First-principles data

Crystal  Case  Functional  Remark  Substitution energy [eV]
hexagonal close-packed ruthenium  substitutional arsenic (AsRu), on 1 of 36 sublattice sites  optPBE-vdW  doubtful: it includes the strain energy of another functional's geometry  0.97